Simulation summary

| Formula | Symmetry | Case | Method | Remark | E_surf [J/m^2] |
|---|---|---|---|---|---|
| TlFeBr4 | Pnna, No. 52 | (001) surface, 15.2 Å film | HSE06 | not the ground state | 0.02 |